DFT results

Q: What does PBEsol give for CaC2-II [No. 15]?
A: The shortest distance from Ca to another atom is 2.541 Å.